{"formula": "AgLi₂P (0001)", "sg": "P6₃/mmc", "case": "t_film = 3.8 Å", "xc": "GGA-PBE", "ionization energy [eV]": 2.0}